Computed values

r2SCAN+rVV10 run on F-43m NiMnSb(100) on Fm-3m TiC(100) finished: ideal work of separation = 2.74 J m⁻², shortest distance across the interface = 1.85 Å, CPD = -0.534 eV
r2SCAN+rVV10 run on CuPd(110)/HfO2(001) (tetragonal zirconia type) (remark: this method failed a lab check: a work of adhesion's change between two substrates) finished: ideal work of separation = 1.26 J m⁻², adhesion energy Wad (capped at twice the metal's surface energy) = 1.26 J m⁻², Young contact angle θY = 111 °
r2SCAN+rVV10 run on LaS(100) (Fm-3m)/Ti5Si3(10-10) (P63/mcm) junction finished: ideal work of separation = 2.38 J m⁻², shortest distance across the interface = 2.45 Å, CPD = -1.61 eV
r2SCAN+rVV10 run on P63/mmc Ti(10-11) on P42/mnm IrO2(101) finished: ideal work of separation = 6.43 J m⁻², shortest distance across the interface = 1.89 Å, CPD = -1.53 eV
r2SCAN+rVV10 run on Te(10-10) (P3121)/As2Te3(201) (C2/m) junction finished: ideal work of separation = 0.251 J m⁻², shortest distance across the interface = 3.45 Å, interfacial dipole shift = 0.0651 eV
r2SCAN+rVV10 run on Co2MnSi(110) (Fm-3m)/AlInN2(100) (Pmc21) [wurtzite (11-20)] junction (remark: this method failed a lab check: work of separation) finished: ideal work of separation = 2.21 J m⁻²
r2SCAN+rVV10 run on CdS(10-10) (P63mc)/AlAs(111)A (F-43m) junction finished: ideal work of separation = 1.22 J m⁻², shortest distance across the interface = 2.24 Å, interfacial dipole shift = 0.600 eV
r2SCAN+rVV10 run on R-3m RbNdS2(0001) on Pnma MgB4(100), fit 2 finished: ideal work of separation = 0.543 J m⁻², shortest distance across the interface = 2.72 Å, interfacial dipole shift = -3.22 eV